When CuAl3 in P4/mmm is calculated with SCAN, the density of states within about 0.2 eV of the Fermi level is 0.293 states/eV per atom and the mean Fermi velocity is 11.32 10⁵ m/s.

When Mg5Se4Te in I-4m2 is calculated with PET-MAD-S 1.6 (machine-learned potential), the volume is 27.7 Å³/atom.